First-principles data

According to r2SCAN + SOC, MgSn2Te3 (Fddd) has a valence-band spin splitting Δ_v of 0.00 meV, a k-linear spin-splitting coefficient of the valence band of 0.00 eV Å, a conduction band spin-splitting energy of 0.00 meV and a SOC-induced spin-splitting parameter α (conduction band) of 0.00 eV Å. According to r2SCAN+rVV10, Ge2SSe (R3m) has an energy separation ΔE to the next valence band of 1.50 eV. At the r2SCAN meta-GGA level, BPd2RhSr (P4/mmm) shows a principal component of the electric field gradient at the strontium site of 2.13 ×10²¹ V/m², a Sr-site field-gradient asymmetry parameter of 0.00, a size of the Sr NMR quadrupolar coupling C_Q of 15.7 MHz, a frequency of the uppermost Sr NQR line of 2.61 MHz, a principal component of the electric field gradient at the rhodium site of -0.26 ×10²¹ V/m² and a Rh-site field-gradient asymmetry parameter of 0.00. At the r2SCAN+rVV10 level, Cs3NdSm2Te6 (C2/m) shows an electron effective mass along [010] of 0.41 m_e, an electron effective mass along the a axis of 0.41 m_e and an electron effective mass perpendicular to the ab plane of 0.63 m_e. At the r2SCAN+rVV10 level, BiBrO2Ra (Cmcm) shows a 4p-projected electron count per Br site in the occupied bands of 5.7 and a VBM-referenced center of mass of the occupied Br 4p partial DOS of -1.88 eV. At the r2SCAN meta-GGA level, BaCu4Sn2 (I4/mcm) shows a DOS(E_F) of 0.33 per eV per atom. According to r2SCAN meta-GGA, Pt7Sn (Fm-3m) has an unscreened free-electron (Drude) plasma energy of 4.35 eV, a LSPR quality factor −ε′/ε″ (λ = 633 nm) of 0.49, a solar absorptance of an opaque sample of 29 %, a light transmittance τ_v of a 10 nm layer of 19 % and an absorptive part ε_2 of the interband dielectric function averaged from 800 to 2500 nm of 75. At the r2SCAN shifted to the HSE06 gap + SOC level, LiNpO8Ti2 (C2/m) shows a zero-frequency electronic refractive index of 2.31, an electronic contribution to the dielectric constant of 5.36, a real part of the complex refractive index at 589 nm of 2.46, a birefringence Δn at long wavelengths of 0.130, a birefringence at a wavelength of 589 nm of 0.166 and a direct-transition absorption onset at α = 1 × 10⁴ cm⁻¹ of 2.49 eV. According to r2SCAN meta-GGA, O6SrTe2 (P312) has a ΔH_f of -1.56 eV/atom. According to HSE06 hybrid DFT, C12H2AgBr2N4 (P-1) has a theoretical direct band gap of 0.66 eV and a theoretical E_g^SOC of 0.55 eV. At the r2SCAN meta-GGA level, NiRuRh6 (P4/mmm) shows a 3d-projected electron count per Ni site in the occupied bands of 8.7, a Ni 3d-band center vs. E_F (occupied states) of -2.08 eV, a 4d-projected electron count per Ru site in the occupied bands of 7.1, a Ru 4d-band center vs. E_F (occupied states) of -3.20 eV, a 4d-projected electron count per Rh site in the occupied bands of 8.2 and a Rh 4d-band center vs. E_F (occupied states) of -3.14 eV. At the r2SCAN meta-GGA level, In2Mg2Pd (I41/amd) shows a size of the Pd NMR quadrupolar coupling C_Q of 32.7 MHz, a frequency of the uppermost Pd NQR line of 9.81 MHz, a principal component of the electric field gradient at the indium site of -8.45 ×10²¹ V/m², an In-site field-gradient asymmetry parameter of 0.02, a size of the In NMR quadrupolar coupling C_Q of 158 MHz and a frequency of the uppermost In NQR line of 26.3 MHz. At the r2SCAN meta-GGA level, As2GaNa2 (C2/m) shows a principal component of the electric field gradient at the gallium site of -1.10 ×10²¹ V/m², a Ga-site field-gradient asymmetry parameter of 0.01, a size of the Ga NMR quadrupolar coupling C_Q of 4.54 MHz and a frequency of the uppermost Ga NQR line of 2.27 MHz. According to r2SCAN meta-GGA, GeMgSr (P4/nmm) has an ε′(633 nm) of 22 and an imaginary part of the dielectric constant at a wavelength of 633 nm of 14. According to r2SCAN meta-GGA, CoIrScSn (F-43m) has a Co-projected spin moment magnitude from a calculation with spin-orbit coupling of 1.56 Bohr magnetons. According to r2SCAN+rVV10, MnS4Ta (Pmn21) has a product of resistivity and electron mean free path along the least favourable axis of 822 ×10⁻¹⁶ Ω m² and a current spin polarization of -18 %. At the r2SCAN+rVV10 level, Ba2ZnBiSb (Cmc21) shows a 44 component of the elastic stiffness tensor in Voigt notation of 14.5 GPa, a 55 component of the elastic stiffness tensor in Voigt notation of 24.5 GPa and a 66 component of the elastic stiffness tensor in Voigt notation of 27.6 GPa. According to r2SCAN meta-GGA, HfCoCuIn (F-43m) has a Co-projected spin moment magnitude from a calculation with spin-orbit coupling of 1.52 Bohr magnetons. According to r2SCAN+rVV10, Cs2I6K3Rb (C2/m) has a volume of 48.2 Å³ per atom. According to r2SCAN+rVV10, SSeTlY (P63mc) has a mean net atomic charge of Tl from Bader analysis of 0.59 e, a mean net atomic charge of Y from Bader analysis of 1.99 e, a mean net atomic charge of Se from Bader analysis of -1.25 e and a mean net atomic charge of S from Bader analysis of -1.33 e. According to r2SCAN meta-GGA, CuLa2S5Sc (Cmc21) has a principal component of the electric field gradient at the copper site of 4.30 ×10²¹ V/m², a Cu-site field-gradient asymmetry parameter of 0.21, a size of the Cu NMR quadrupolar coupling C_Q of 22.9 MHz, a frequency of the uppermost Cu NQR line of 11.5 MHz, a principal component of the electric field gradient at the scandium site of -2.80 ×10²¹ V/m² and a Sc-site field-gradient asymmetry parameter of 0.48. At the r2SCAN meta-GGA level, Y6Fe2Ge (Immm) shows an average QTAIM atomic volume of Y of 21.8 Å3, an average QTAIM atomic volume of Fe of 28.3 Å3 and an average QTAIM atomic volume of Ge of 40.6 Å3. At the r2SCAN meta-GGA level, CuKSSeTeTi (P21/m) shows an average QTAIM atomic volume of K of 21.6 Å3, an average QTAIM atomic volume of Cu of 13.6 Å3, an average QTAIM atomic volume of Ti of 9.9 Å3, an average QTAIM atomic volume of Te of 38.0 Å3, an average QTAIM atomic volume of Se of 31.6 Å3 and an average QTAIM atomic volume of S of 26.9 Å3. According to r2SCAN+rVV10, CaSe6Sr5 (C2/m) has a 46 component of the elastic stiffness tensor in Voigt notation of 11.5 GPa. At the r2SCAN+rVV10 level, AsSb3Te4Y8 (R-3m) shows a DOS(E_F) (with SOC) of 0.41 per eV per atom. According to r2SCAN meta-GGA, ilmenite CdO3Sn has an electron density-of-states effective mass of 0.21 m_e, a N_c at 300 K of 2.4e+18 cm^-3, a CB1–CB2 separation of 4.47 eV, a valence-band hole effective mass of 3.8 m_e, a m_dh* of 15 m_e and a VB effective density of states at 300 K of 1.4e+21 cm^-3. At the r2SCAN meta-GGA level, AuOSc2Ti (P4/mmm) shows a 2p-projected electron count per O site in the occupied bands of 4.9 and an O 2p-band center vs. E_F (occupied states) of -7.27 eV. According to r2SCAN meta-GGA, Ac2O6S (C2/c) has an energy separation ΔE to the next valence band of 0.00 eV. According to r2SCAN meta-GGA, Ag2CoLa5 (Pbam) has a volume of 30.1 Å³ per atom. At the r2SCAN meta-GGA level, Au4BaZn6 (P-6m2) shows an elastic shear modulus of 18.9 GPa, a Young's modulus (Y) of 53.0 GPa, a Poisson ratio (ν) of 0.40, a mass density of 10.6 g cm⁻³, a hydrostatic bulk modulus of 89.3 GPa and a Ranganathan–Ostoja-Starzewski anisotropy index of 0.24. At the r2SCAN+rVV10 level, C12H33F12N6NaO12Si2 (P-1) shows a slope of E_g versus pressure of -51.5 meV/GPa, a theoretical bandgap volume deformation potential α_V of 1.41 eV, a theoretical dE_g^dir/d ln V of 1.63 eV and a hydrostatic bulk modulus of 27.3 GPa. At the r2SCAN meta-GGA level, GaLiSe4Zn2 (I-42m) shows a valence-band hole effective mass within the ab plane of 0.77 m_e and a m_h* along c of 0.70 m_e.